Compound & Space group & System & experiment & Theory & Remark & Result \\
\hline
Ti$_6$CN$_5$ (100) & C2/m, #12 & 13.6 Å film & - & DFT-PBEsol & doubtful: it includes the strain energy of another functional's geometry & E$_{surf}$ 2.99 J m⁻² \\
ordered Al$_{0.75}$In$_{0.25}$P$_{0.5}$As$_{0.25}$Sb$_{0.25}$ & Pmm2, #25 & - & - & DFT-PBEsol & doubtful & effective mass of electrons 0.28 m_e \\
Ti$_2$ZrPb$_3$O$_9$ & Pm, #6 & neutral Pb vacancy (8-fold site), 30-atom cell & - & DFT-r2SCAN & - & mean outward relaxation of the nearest neighbours around the defect 0.221 Å; maximum host-atom displacement 0.722 Å \\
SnGeSi & C2/m & (001) surface, 16.0 Å film, hydrogen-capped & - & DFT-PBEsol & - & valence band maximum below the vacuum level 4.53 eV \\
Ti2CoAuGe2 & Pmn21 & (100) surface, 5.7 Å film & - & MACE-MPA-0 (machine-learned potential) & - & E$_{surf}$ 1.61 J m⁻² \\
MgZnSnGeO6 & R3 & - & - & DFT-PBEsol & - & average volume per atom 10.7 A^3/atom \\
Cd2SeTe & P3m1 & (11-20) surface, 6.6 Å film & - & DFT-PBEsol & - & computed energy band gap 1.82 eV \\
AgCsF$_3$ & I4/mcm, #140 & - & - & DFT-PBEsol & - & ΔE$_f$ -1.87 eV per atom \\
SiCO$_4$ (110) & C222$_1$, #20 & 4.4 Å film & - & PBE0@PBE & - & computed E$_g$^dir 9.232 eV \\
KI & - & slab model of the (001) surface, about 11 Å thick, with Rb for the outermost K & - & optB88-vdW & - & computed energy band gap 4.14 eV \\
ordered Sb$_2$Se$_{2.5}$S$_{0.5}$ & Pmn2$_1$, #31 & - & - & DFT (LDA) & - & hole effective mass (harmonic mean over directions) 0.867 m_e \\
MnCoLuSi$_2$ & I-4m2, #119 & - & - & r2SCAN+rVV10 & - & computed energy band gap 0.00 eV \\
Bi$_2$In$_2$Ni$_3$ & C2/m, #12 & - & - & DFT-r2SCAN & - & average volume per atom 19.2 A^3/atom \\
layered hexagonal AlN (11-20) & - & 13.2 Å film & AlN (P63mc): ionisation energy 9.5 eV (air-exposed epitaxial film, unchanged after sputter and anneal, synchrotron ARUPS) & HSE06@PBE & - & valence band maximum below the vacuum level 5.42 eV \\
AlPO$_4$ (001) & P2$_1$, #4 & 4.5 Å film & - & PBE+D3(BJ) & - & CBM depth below vacuum 2.81 eV \\
AlScGa$_2$O$_6$ & R3, #146 & - & - & DFT-PBE & - & computed energy band gap 4.04 eV \\